Calculated properties

formula	space group	case	theory	result
(100) CaIrCoSi2 surface	No. 119	4.0-Å-thick slab	PBEsol+SOC	calculated E_gap 0.00 eV
LaRu2GeP	No. 107	-	PBEsol	heat of formation -0.93 eV/atom